DFT results

## clean (110)-oriented RuAl surface, Cl atom (bonded to Al and 2 Ru of the surface) of reacted MoCl5 (split into Cl4Mo (on Al and Ru) and Cl (on Al and Ru)), adsorbate coverage of 1.00 per nm²
RPBE ΔSCF on r²SCAN+rVV10 geometries results
remark: its lab check passed, but had no case like this; other products may be lower
Cl 2p3/2 BE (vs. E_F, one-point calibration to experiment): 198.99 eV

## Ir(111), with a quarter layer of O in fcc hollows (2×2), Cl atom (bonded to Hf, and to Ir of the surface; one of 2 alike) of intact adsorbed HfCl4, coverage 0.98 per nm²
RPBE ΔSCF on r²SCAN+rVV10 geometries results
remark: its lab check passed, but had no case like this
Cl 2p3/2 BE (vs. E_F, one-point calibration to experiment): 198.36 eV

## bare monoclinic HfO2(-111), Cl atom (bonded to Hf, and to 2 Hf of the surface) of intact adsorbed HfCl4, coverage 0.76 per nm²
r²SCAN ΔSCF on r²SCAN+rVV10 geometries results
remark: its lab check passed, but had no case like this; partly dissociated, with a bond stretched by over 18%
Cl 2p3/2 binding energy (referenced to the vacuum level of the adsorbate-free surface, calibrated to one measured line): 203.82 eV

## hydroxylated m-ZrO2(-111) slab with 4.5 bridge-bonded OH per nm² of surface, Cl atom (in Cl2HSi; bonded to Si, and to Zr of the surface) of reacted SiHCl3 (split into Cl2HSi (on O and Zr) and Cl (on Zr)), adsorbate coverage of 0.75 per nm²
HSE06 ΔSCF on r²SCAN+rVV10 geometries results
remark: its lab check passed, but had no case like this; other products may be lower
Cl 2p3/2 binding energy (referenced to the vacuum level of the adsorbate-free surface, calibrated to one measured line): 203.82 eV

## fluorinated MgO(111), with 13.1 bridging F per nm², Cl atom (bonded to Al; one of 3 alike) of intact adsorbed AlCl3, coverage 1.09 per nm²
HSE06 ΔSCF on r²SCAN+rVV10 geometries results
remark: its lab check passed, but had no case like this
Cl 2p3/2 binding energy (referenced to the vacuum level of the adsorbate-free surface, calibrated to one measured line): 204.39 eV

## (101) face of alpha-cristobalite SiO2 with 2.4 O-bound trimethylsilyl groups and 2.4 OH groups per square nanometre, Cl atom (bonded to Ta; Cl-Ta 2.32 Å; one of 4 alike) of intact adsorbed TaCl5, adsorbate coverage of 0.61 per nm²
r²SCAN ΔSCF on r²SCAN+rVV10 geometries results
remark: its lab check passed, but had no case like this; one of several forms of this termination
Cl 2p3/2 binding energy (referenced to the vacuum level of the adsorbate-free surface, calibrated to one measured line): 203.93 eV

## bare (110)-oriented molybdenum surface, Cl atom (in Cl2Mo; bonded to Mo, and to Mo of the surface) of the adsorbed product of the step MoCl3* → MoCl2* + Cl* (earlier: MoCl5 dissociates at its bond to Cl, then the fragment gives Cl to the face), adsorbate coverage of 0.89 per nm²
RPBE ΔSCF on r²SCAN+rVV10 geometries results
remark: its lab check passed, but had no case like this; the product may have lower forms
Cl 2p3/2 BE (vs. E_F, one-point calibration to experiment): 198.88 eV

## Ru(0001)-(2×2) with 0.25 ML of O in hcp sites, Cl atom (bonded to 3 Ru of the surface) of reacted MoOCl4 (split into Cl3MoO (on O and Ru) and Cl (on Ru)), adsorbate coverage of 0.99 per nm²
PBEsol ΔSCF on r²SCAN+rVV10 geometries results
remark: its lab check passed, but had no case like this; other products may be lower
Cl 2p3/2 BE (vs. E_F, one-point calibration to experiment): 198.59 eV